DFT results

compound & space group & system & functional & remark & result \\
\hline
ordered Ba0.5Ca0.5BiO2I & Amm2, No. 38 & - & r2SCAN meta-GGA & without LO-TO splitting & highest zone-center phonon frequency 536 cm⁻¹ \\
SnSrC & P4/nmm, No. 129 & on the lattice of SrSnN & DFT (PBEsol) & - & resistivity from phonons at 300 K (in the basal plane) 27.55 μΩ cm; resistivity from phonons at 300 K (along c) 31.70 μΩ cm; electron-phonon coupling constant λ 0.219; electrons' mean free path at 300 K 10.08 nm \\
antiperovskite InSc3C & Pm-3m, No. 221 & - & DFT-LDA & - & volume 17.8 Å³ per atom \\
KRb3Pd2H4 & Amm2 & -1.6% uniaxial strain along [010] & HSE06 hybrid DFT & without LO-TO splitting & highest zone-center phonon frequency 1640 cm⁻¹ \\